## PbGe<sub>3</sub> (R3m, #160), on the lattice of SnGe3
PBEsol results
avg. NN distance r<sub>NN</sub>: 2.493 Å
average nearest-neighbor distance at the 4-coordinate Pb site: 2.633 Å